Q: What does vdW-DF-C09 give for ordered In$_{0.5}$Ga$_{0.5}$P$_{0.5}$As$_{0.5}$ (Pmm2, no. 25)?
A: The calculated band gap is 0.20 eV.

Q: What does HSE06 give for ordered ScP$_{0.25}$As$_{0.75}$ (Cmmm, no. 65) (uniaxial strain ε = +3% along [010])?
A: The calculated band gap is 0.00 eV.